When Ir6CoNi [C2/m] (spins 120° spiral) is calculated with DFT-PBEsol (remark: doubtful), the net magnetic moment μ is 0.0 μB/atom.
We ran M06-SX on Pb$_4$SSe$_3$ [Cmmm] and found that its calculated lowest direct bandgap is 0.916 eV.
When La2CoAuC [P4/mmm] is calculated with DFT-PBEsol, the formation enthalpy is -0.4 eV atom⁻¹.
We ran DFT-PBEsol on AlFe$_2$Si [P4/mmm] and found that its DOS near E$_F$ (about ±0.2 eV) is 0.888 states/eV per atom, its mean magnitude of the group velocity on the Fermi surface is 2.775 10⁵ m/s, its Hill shear modulus is 136.4 GPa, its Young's modulus E in the Hill approximation is 340.7 GPa, its elastic constant C$_{11}$ is 377.9 GPa and its elastic constant C$_{12}$ is 157.5 GPa.
When Ba$_4$GeBr$_{10}$ [I4/m] is calculated with DFT-HSE06, the V/N is 36 Å³/atom.
We ran HSE12 on Cd$_4$SeTe$_3$ [P3m1] and found that its calculated lowest direct bandgap is 1.487 eV.
When SnFe$_6$Ge [P4/mmm] is calculated with GAM, the formation enthalpy is -0.1 eV atom⁻¹.
We ran PBEsol+DMFT on Sc4FeCo [P4/mmm] and found that its largest screened d-shell local moment in the paramagnetic phase is 0.402 Bohr magnetons, its maximum short-time (τ = 0) d-shell moment is 1.642 Bohr magnetons and its quasiparticle mass enhancement 1/Z is 1.329.
When Bi$_6$Y$_5$La [C2/m] is calculated with DFT-r2SCAN, the a is 7.815 Å, the b lattice parameter is 13.54 Å, the c-axis lattice parameter is 7.819 Å, the mass per unit volume is 7.824 g/cm3, the mean NN distance is 3.159 Å and the cell angle beta (conventional cell) is 109.5 deg.
When W3MoSe8 [P-6m2] is calculated with PBEsol+DMFT, the calculated E$_g$ is 0.8 eV.
We ran TASK on As2TeSeBr2 [Pm] and found that its directionally averaged hole effective mass (harmonic mean) is 0.944 m_0.
When SnAuSb [P3m1] is calculated with MS0, the DOS near E$_F$ (about ±0.2 eV) is 0.421 states/eV per atom and the mean magnitude of the group velocity on the Fermi surface is 11.30 10⁵ m/s.
We ran CHGNet 0.3.0 (machine-learned potential) on BaHfNb2O8 [P-3m1] and found that its lowest zone-center optical phonon frequency (negative if imaginary) is -45.46 cm-1.
We ran DFT-PBEsol on SnGe$_7$C$_2$ [I$\bar{4}$m2] and found that its DOS near E$_F$ (about ±0.2 eV) is 0.150 states/eV per atom.
When WAlF6 [Fm-3m] is calculated with DFT (LDA), the DOS near E$_F$ (about ±0.2 eV) is 1.742 states/eV per atom.
When Ni$_5$Pt$_3$ [I$\bar{4}$m2] is calculated with EAM (force field), the lowest zone-center optical phonon frequency (negative if imaginary) is 89.42 cm-1.
We ran SG4 on Bi$_2$TeO$_6$ [Cmce] and found that its strong-absorption onset (α = 10 μm⁻¹) is 2.636 eV, its optical reflectivity at a wavelength of 589 nm is 22.41 %, its index of refraction at 589 nm is 2.797, its optical constant k at λ = 589 nm is 0.053, its index of refraction at 193 nm is 2.556 and its optical constant k at λ = 193 nm is 1.387.
When TaTi$_2$C [P6$_3$/mmc] (P = 15 GPa) is calculated with AM05, the DOS near E$_F$ (about ±0.2 eV) is 0.859 states/eV per atom.
We ran DFT (LDA) on Li$_4$HF$_3$ [Pm$\bar{3}$m] (remark: doubtful) and found that its electron effective mass m* is 1.31 m_0.
When Pt$_5$Rh$_2$ [C2/m] (+2% axial strain along [100] at fixed cross-section) is calculated with DFT-PBEsol, the calculated E$_g$ is 0.0 eV.
When BiSnCu$_2$Au$_2$ [Fmm2] is calculated with v2-sregTM, the DOS near E$_F$ (about ±0.4 eV) is 0.339 states/eV per atom.
When FeRhAl2 [P4/mmm] (on the lattice of FeCoAl2) is calculated with DFT-HSE06, the calculated E$_g$ is 0.0 eV.
When Al$_5$Co$_2$Nb [I4/mmm] is calculated with DFT-PBEsol, the DOS near E$_F$ (about ±0.2 eV) is 0.187 states/eV per atom.
When TiCr$_4$Se$_8$ [P$\bar{3}$m1] is calculated with SevenNet-l3i5 (machine-learned potential), the elastic constant C$_{44}$ is 31.16 GPa, the Poisson's ratio (Hill) is 0.252, the polycrystalline longitudinal elastic wave velocity v$_l$ is 3.955 km s⁻¹, the transverse sound velocity v$_t$ of the polycrystalline aggregate is 2.277 km s⁻¹ and the Debye temperature derived from elastic moduli is 274.2 K.
When Al$_5$CuAgPt [P3m1] is calculated with DFT-PBEsol, the DOS near E$_F$ (about ±0.2 eV) is 0.263 states/eV per atom.
We ran GW (G0W0@HSE06) on H2TeNF5 [P21] and found that its calculated E$_g$ is 7.1 eV.
When Ni$_4$PdCoPt$_2$Si$_4$ [Fmm2] is calculated with HSEsol, the calculated E$_g$ is 0.0 eV.
When Ir2Co3Ag [P3m1] is calculated with DFT-r2SCAN, the net magnetic moment μ is 1.2 μB/atom.
We ran DFT-HSE06 on AlTlCs$_2$Cl$_6$ [Fm$\bar{3}$m] ((111)-plane biaxial strain: +1.5%, cell clamped out of plane) and found that its mean NN distance is 2.721 Å, its d$_{min}$(Cl–first shell) is 2.344 Å and its largest Cl–ligand distance in the first coordination shell is 2.344 Å.
We ran DFT-HSE06 on reidite (zirconium silicate) [I4$_1$/a] (-0.75% (110) biaxial strain) (remark: doubtful) and found that its electron effective mass m* is 3.71 m_0.
When TeSe$_3$O$_8$ [C2] is calculated with MACE-MPA-0 (machine-learned potential), the V/N is 16 Å³/atom.
We ran PBEsol+SOC on Hf$_4$Si$_2$GeZn [P$\bar{6}$m2] and found that its formation enthalpy is -0.4 eV atom⁻¹.